Computed values

| compound | system | theory | remark | result |
|---|---|---|---|---|
| Mg/Hf co-substituted wurtzite GaN with cation-site fractions of 8.33% Mg and 8.33% Hf | (0001) epitaxial film, -2% biaxial strain, alloy modeled by one Ga40Mg4Hf4N48 SQS, polarization reversal of 48 formula units along the lowest path found without constraints | r2SCAN+rVV10 | not checked against measurements | switching barrier 113.7 meV per formula unit |
| calcium-doped wurtzite ZnS (16.7% of cation sites) | stress-free, single Zn40Ca8S48 special quasirandom structure, collective polarization reversal through the hexagonal-BN-like intermediate | DFT (LDA) | not checked against measurements | switching barrier 239.0 meV per formula unit; energy of the reversed state relative to the start, with the dopants left in place 0.8 meV per formula unit; spontaneous polarization (half the charge switched along c) 58.3 μC/cm² |
| vacancy-compensated Er-doped Pca2₁ Hf0.5Zr0.5O2, Er on 6.25% of cation sites and vacancies on 1.56% of O sites | (001) film, 0% biaxial strain, Hf15Zr15Er2O63 SQS cell, homogeneous polarization switching via Pbcm with O crossing the cation planes | HSE06 on r2SCAN+rVV10 geometries | not checked against measurements | switching barrier 180.1 meV per formula unit |
| polar orthorhombic (Pca21) ZrO2 | +2% biaxially strained (011) film, homogeneous polarization reversal by polar/spacer layer interchange | r2SCAN+rVV10 | not checked against measurements | switching barrier 42.4 meV per formula unit; spontaneous polarization (half the charge switched along c) 47.7 μC/cm²; spontaneous polarization (normal to the film) 33.0 μC/cm² |
| vacancy-compensated Gd-doped Pca2₁ Hf0.5Zr0.5O2, Gd on 12.5% of cation sites and vacancies on 3.12% of O sites | (111) film, +2% biaxial strain, Hf14Zr14Gd4O62 SQS cell, homogeneous polarization switching via Pbcm with O crossing the cation planes | HSE06 on r2SCAN+rVV10 geometries | not checked against measurements; the polar phase is strongly distorted | switching barrier 202.9 meV per formula unit |
| Y/V co-substituted Pca2₁ ZrO2 (Y on 3.12% of cation sites, V on 3.12% of cation sites) | fully relaxed at zero stress, one Zr30YVO64 special quasirandom structure, uniform switching path that exchanges the polar and spacer layers | DFT (PBEsol) | not checked against measurements | switching barrier 25.9 meV per formula unit; energy of the reversed state relative to the start, with the dopants left in place -0.9 meV per formula unit; spontaneous polarization (half the charge switched along c) 49.6 μC/cm² |
| Ca/Sn co-substituted wurtzite AlN with cation-site fractions of 12.5% Ca and 12.5% Sn | 0 GPa, one Al36Ca6Sn6N48 quasirandom supercell, lowest of the unconstrained ferroelectric switching paths found, 48 formula units | DFT (LDA) | not checked against measurements | switching barrier 70.3 meV per formula unit |
| wurtzite Zn0.67Mg0.33O with La on 4.17% of the cation sites and compensating vacancies on 2.08% of the cation sites | stress-free, one quasi-random Zn29Mg16La2O48 cell, lowest unconstrained path found for polarization reversal in 48 formula units | DFT (LDA) | not checked against measurements | switching barrier 40.3 meV per formula unit |
| polar orthorhombic (Pca21) HfO2 with La on 6.25% of the cation sites and Nb on 6.25% of the cation sites | (001) film at 0% biaxial strain, one quasi-random Hf28La2Nb2O64 cell, uniform polarization reversal with the polar and spacer layers swapping roles | HSE06 on r2SCAN+rVV10 geometries | not checked against measurements | switching barrier 49.5 meV per formula unit |
| polar orthorhombic (Pca21) Hf0.5Zr0.5O2 with Lu on 6.25% of the cation sites and compensating vacancies on 1.56% of the O sites | (111) film at 0% biaxial strain, one quasi-random Hf15Zr15Lu2O63 cell, uniform polarization reversal with the polar and spacer layers swapping roles | DFT (r2SCAN) | not checked against measurements | switching barrier 49.5 meV per formula unit; energy of the reversed state relative to the start, with the dopants left in place 13.4 meV per formula unit; spontaneous polarization (half the charge switched along c) 47.5 μC/cm² |
| lutetium-doped wurtzite GaN (33.3% of cation sites) | (0001) epitaxial film, +3% biaxial strain, alloy modeled by one Ga32Lu16N48 SQS, polarization reversal of 48 formula units along the lowest path found without constraints | DFT (r2SCAN) | not checked against measurements | switching barrier 59.4 meV per formula unit |
| Zn/Hf co-substituted wurtzite Al0.75Sc0.25N with cation-site fractions of 4.17% Zn and 4.17% Hf | stress-free, single Al32Sc12Hf2Zn2N48 special quasirandom structure, collective polarization reversal through the hexagonal-BN-like intermediate | DFT (r2SCAN) | not checked against measurements | switching barrier 108.3 meV per formula unit; energy of the reversed state relative to the start, with the dopants left in place 10.5 meV per formula unit; spontaneous polarization (half the charge switched along c) 113.6 μC/cm² |
| wurtzite Al0.67Sc0.33N with Y on 16.7% of the cation sites | (0001) film at +1% biaxial strain, one quasi-random Al24Sc16Y8N48 cell, uniform polarization reversal through the layered hexagonal structure | HSE06 on r2SCAN+rVV10 geometries | not checked against measurements | switching barrier 128.9 meV per formula unit |
| Mg/Sn co-substituted wurtzite AlN with cation-site fractions of 25% Mg and 25% Sn | stress-free, single Al24Mg12Sn12N48 special quasirandom structure, collective polarization reversal through the hexagonal-BN-like intermediate | r2SCAN+rVV10 | not checked against measurements | switching barrier 203.0 meV per formula unit; energy of the reversed state relative to the start, with the dopants left in place 0.7 meV per formula unit; spontaneous polarization (half the charge switched along c) 121.3 μC/cm² |
| wurtzite AlN with Be on 16.7% of the cation sites and Si on 16.7% of the cation sites | stress-free, one quasi-random Al32Be8Si8N48 cell, uniform polarization reversal through the layered hexagonal structure | DFT (r2SCAN) | not checked against measurements | switching barrier 315.3 meV per formula unit; energy of the reversed state relative to the start, with the dopants left in place 0.1 meV per formula unit; spontaneous polarization (half the charge switched along c) 141.9 μC/cm² |
| polar orthorhombic (Pca21) ZrO2 with S on 6.25% of the anion sites | stress-free, Zr32O60S4 cell, uniform polarization reversal through the tetragonal structure | DFT (LDA) | not checked against measurements; the tetragonal structure is distorted | switching barrier 114.6 meV per formula unit; energy of the reversed state relative to the start, with the dopants left in place 0.0 meV per formula unit; spontaneous polarization (half the charge switched along c) 67.5 μC/cm² |